| crystal | space group | case | theory | remark | ionization potential [eV] |
|---|---|---|---|---|---|
| O2S2SnSr2 | #12 | (010) face, 7.6 Å film | r2SCAN+D3(BJ) | - | 4.87 |
| bismuth telluride (Bi2Te3) | - | 2D sheet | hybrid DFT (HSE06) | - | 5.68 |
| Cd3Mg2Se2Te3 | #44 | (010) face, 4.5 Å film | r2SCAN+rVV10 | - | 5.85 |
| Hf3S3Se2Te | - | neutral S-on-Se antisite in a sheet, 36-atom cell | DFT (LDA) | - | 5.73 |
| AlSiCN | P3m1 | (11-20) surface, 9.3 Å film | HSEsol | - | 5.87 |
| Na2O2Sr | #164 | (11-20) face, 5.6 Å film | HISS+SOC | - | 4.59 |
| PbZnSeTe | P3m1 | sheet, 3 layers | SOGGA | doubtful | 5.00 |
| Br6K2V | #12 | (110) face, 11.7 Å film | vdW-DF2 | - | 5.94 |
| LuO3Y | #148 | (0001) face, 19.8 Å film | hybrid DFT (HSE06) | - | 4.33 |
| MgPbSSe | #187 | (11-20) face, 9.9 Å film | DFT (r2SCAN) | - | 5.33 |
| BrHIY | - | 2D sheet | vdW-DF2 | doubtful | 6.41 |
| CdZnS2 | Pmn21 | (110) surface, 10.2 Å film | N12-SX | - | 6.43 |
| MgSe4TeZn4 | #44 | (010) face, 4.1 Å film | SG4 | - | 5.38 |
| GeSc2Te4 | #119 | (100) face, 14.6 Å film | HSEsol | - | 5.15 |
| Br6NaRbTe | #149 | (11-20) face, 11.0 Å film | DFT (r2SCAN) | - | 6.18 |
| InAlTe3 | P21/c | (010) surface, 12.2 Å film | DFT (r2SCAN) | - | 5.78 |
| I6Li2Te | #148 | 2D sheet, 1 layer | MGGAC | - | 6.90 |
| magnesium selenate (MgSeO4) | #82 | (100) face, 8.1 Å film | hybrid DFT (HSE06) | - | 10.07 |
| Ge2SiSn3 | #8 | (010) face, 8.6 Å film, hydrogen-capped | DFT-PBEsol | - | 4.58 |
| NaSnF2Cl | P21/m | (010) surface, 9.9 Å film | DFT (LDA) | - | 5.99 |
| In4GaAsSb4 | R3m | (11-20) surface, 4.5 Å film | hybrid DFT (HSE06) | - | 5.24 |
| PbMn2O6 | P-31m | (11-20) surface, 9.8 Å film | DFT (r2SCAN) | not the ground state | 6.65 |
| Sn2SSe3 | P-1 | sheet, 1 layer | rev-vdW-DF2 | - | 6.27 |
| Cl6MgMnRb | #5 | (100) face, 9.8 Å film | DFT-PBEsol | - | 6.50 |
| vanadyl phosphate (VPO5) | #129 | 2D sheet, 1 layer | rVV10 | - | 7.80 |
| AgIn2PSe2 | #119 | (100) face, 4.2 Å film | hybrid DFT (HSE06) | - | 5.07 |
| Cd2MgS4Zn | #160 | (11-20) face, 4.0 Å film | WC | - | 6.11 |
| Cd2S2Se3Zn3 | #44 | (100) face, 4.0 Å film | DFT (LDA) | - | 5.81 |
| BaCrO4 | Cmcm | (001) surface, 4.0 Å film | hybrid DFT (HSE06) | - | 7.66 |
| Hg2MgS4Zn | #160 | (11-20) face, 4.0 Å film | AM05 | - | 5.82 |
| manganese gallate (MnGa2O4) | #12 | (010) face, 7.5 Å film | hybrid DFT (HSE06) | not the ground state | 5.68 |
| Te3Ti2 | #12 | (100) face, 12.0 Å film | HISS | - | 4.83 |